Simulation summary

| Compound | Symmetry | System | Functional | Result |
|---|---|---|---|---|
| monoclinic Mo2O4(P2O7) | No. 7 | - | r2SCAN+U | modulus of rigidity 35 GPa; elastic modulus (E) 88 GPa |
| Sr3YO4 | I4/mmm | - | r2SCAN | volume per atom 16.1 Å³/atom |
| tetragonal W4IrAl2 | No. 139 | gap: HSE06, wavelength: 365, period: 100, width: 30, height: 150 | Meep, on r2SCAN | wire grid polarizer contrast ratio at 365 nm 37.6 dB; wire grid polarizer transmission (365 nm) 65 % |
| rhombohedral Li2Pb2Te3 | No. 166 | - | r2SCAN+rVV10 | formation enthalpy -0.76 eV/atom |
| hexagonal Mg7Ga3 | No. 186 | - | r2SCAN | volume per atom 20.8 Å³/atom |
| cubic dicobalt phosphide (Co2P) | No. 225 | - | r2SCAN | modulus of rigidity 125 GPa; elastic modulus (E) 320 GPa |
| tetragonal PbPt2S3(1 0 1) surface | No. 92 | - | r2SCAN | surface formation energy 0.72 J/m² |
| tetragonal Fe4GeSe6 | No. 115 | double counting: fixed, bands: r2scan, kelvin: 600 | r2SCAN+DMFT at 600 K with a fixed double counting, paramagnetic, with an assumed rate for phonons | paramagnetic DMFT Seebeck coefficient at 600 K -4 μV/K |
| cubic Ca3AlN | No. 221 | - | r2SCAN | modulus of rigidity 39 GPa; elastic modulus (E) 95 GPa |
| Li2PdAg2 | P4/mmm | - | r2SCAN | ħω_p (r²SCAN) 7.06 eV; r2SCAN resistivity of a square wire of width 8 nm at 300 K 15.4 μΩ cm; r2SCAN electron-phonon resistivity at 77 K in the Ziman approximation 0.82 μΩ cm; Drude relaxation time at 300 K 21.8 fs; r2SCAN phonon-limited TCR at 300 K 0.368 % per K; ratio of the largest to the smallest principal resistivity calculated with r2SCAN 1.00 |
| rhombohedral TaNb3O6(10-11) surface | No. 148 | - | r2SCAN | IP 4.46 eV |
| CaPt3O6 | Cmmm | gap: HSE06, wavelength: 203, period: 100, width: 30, height: 150 | Meep, on r2SCAN with the gap of HSE06 | wire grid polariser extinction ratio (ER) at 203 nm 38.9 dB; wire grid polariser transmission at 203 nm 31 % |
| trigonal NaGa3SnP4 | No. 156 | temperature: 300 | r2SCAN+rVV10 | c-axis lattice thermal conductivity at 300 K from the Boltzmann transport equation with r2SCAN 1.88 W m⁻¹ K⁻¹ |
| rhombohedral Na5AgAl2F12 | No. 146 | - | r2SCAN | formation enthalpy -3.21 eV/atom |
| cubic CuGa(CN)4 | No. 215 | - | HSE06 | theoretical minimum direct band gap 5.76 eV; theoretical electronic band gap Eg with SOC included 5.57 eV |
| tetragonal Mg4CdSb10 | No. 80 | - | r2SCAN+rVV10 | theoretical band gap 1.16 eV |
| rhombohedral Cu2Au2Sn | No. 166 | - | vdW-DF-cx | volume per atom 16.0 Å³/atom |
| rhombohedral La9Ce3N13(10-11) surface | No. 146 | - | r2SCAN | surface formation energy 0.73 J/m² |
| trigonal Hf11Zr4C8 | No. 156 | - | r2SCAN | Fermi velocity (RMS average) 3.10 10⁵ m/s; plasma frequency along the a axis 3.03 eV; plasma frequency ωp along b 3.03 eV; c-axis plasma frequency 0.40 eV; intermediate-to-minimum plasma frequency ratio 7.6 |
| monoclinic NaNi2AlO6 | No. 12 | - | r2SCAN | formation enthalpy -1.73 eV/atom |
| hexagonal lanthanum indate (LaInO3) | No. 185 | - | HSE06 | formation enthalpy -2.59 eV/atom |
| orthorhombic Cs2NdReN4 | No. 31 | - | r2SCAN | formation enthalpy -0.78 eV/atom |
| TiMoSi4 | P4/mmm | - | PBEsol | ρ 5.23 g/cc; energy relative to competing phases 85 meV atom⁻¹; density of states at the Fermi energy 0.34 per eV per atom |
| cubic Zn4OS3 | No. 215 | - | r2SCAN | formation enthalpy -1.07 eV/atom |
| monoclinic Ti5O8 | No. 8 | - | r2SCAN | ρ 4.35 g/cc; E_coh 6.73 eV/atom; density of states at the Fermi energy 0.216 per eV per atom |
| orthorhombic Ag2Ti2VO6(PO4) | No. 33 | - | r2SCAN+rVV10 | volume per atom 13.1 Å³/atom |
| Ni2SiO4 | Fd-3m | temperature: 300, mass of: Ni, mass: 24.3 | Boltzmann equation in r2SCAN+U, with Ni's mass set to 24.3 | mean fractional linewidth ⟨Γ/ω⟩ at T = 300 K from the phonon BTE (r2SCAN+U, one element assigned a different mass) 0.75 %; fraction of κL due to wave-like tunneling at 300 K from the r2SCAN+U Boltzmann transport equation with one element's atomic mass altered 2.76 %; relative contribution of four-phonon processes to the scattering of heat-carrying modes at 300 K, from the r²SCAN+U Boltzmann transport equation with the atomic mass of one element modified 3.3 %; κ-weighted median phonon MFP at 300 K with mass substitution on one element (Boltzmann transport, r2SCAN with Hubbard U) 46.9 nm |
| cubic Mg4B6O13 | No. 217 | - | r2SCAN, at 300 K with vibrations | phonon-corrected volume V at 300 K from the r2SCAN meta-GGA 9.20 Å³/atom |
| rhombohedral neodymium nitride (NdN) | No. 160 | - | Meep, on r2SCAN with the gap of HSE06 | wire grid polarizer contrast ratio at 193 nm 37.7 dB; wire grid polarizer transmission (193 nm) 21 % |
| Ti2Nb6B | Cmcm | - | PBEsol | formation enthalpy -0.15 eV/atom |
| hexagonal hafnium monoxide (HfO) | No. 189 | compare: mixture | LDA against the same mixture relaxed again | LDA decomposition energy (compound minus competing-phase mixture) -17 meV atom⁻¹ |
| monoclinic Ta4CN | No. 12 | - | r2SCAN | total magnetic moment per atom 0.00 Bohr magnetons per atom |